{"compound": "BiIn2O6Sb", "space_group": "R3", "method": "r2SCAN50", "remark": "doubtful", "energy of mixing from BiInO3 and SbInO3 in the R3c structure [meV/atom]": 8.909}